hybrid DFT (HSE06) run on ZrCaB4 (P6/mmm, no. 191) finished: lowest optical phonon at the zone centre (negative if imaginary) = 196.8 cm⁻¹
DFT (r2SCAN) run on MgSrRb2Sb2 (P-4m2, no. 115) finished: formation energy = -0.81 eV/atom
MS-PBEl run on Pt2Ta (I4/mmm, no. 139) finished: formation energy = -0.78 eV/atom
PET-OMAD-S (machine-learned potential) run on La4Ga2Pb3Ge3 (C2) (remark: without LO-TO splitting) finished: highest zone-center phonon = 224 cm-1